LiOsGa2 in Fm-3m / r²SCAN / density: 10.21 g/cm³ / cohesive energy: 4.04 eV/atom / states at Fermi level: 0.36 per eV per atom
NaLi2H3 in Immm / r2SCANh / formation energy: -0.38 eV per atom
SnCaTe$_{2}$ in P4/mmm / r2SCAN+rVV10 / magnetic moment: 0.00 μB per atom
PtIrRa$_{4}$ in R$\bar{3}$m / r²SCAN / formation energy: -0.33 eV per atom
Nb$_{5}$B$_{3}$C in Amm2 / r²SCAN / formation energy: -0.66 eV per atom
CdI2-type NiO$_{2}$ / r2SCAN+rVV10 / magnetic moment: 0.00 μB per atom
Zr3Pd4Bi4 in Amm2 / HSE / calculated band gap: 0.42 eV
BaSr in Pm-3m / PBEsol with the coupling to phonons / Sommerfeld coefficient γ: 5.82 mJ/(mol K²)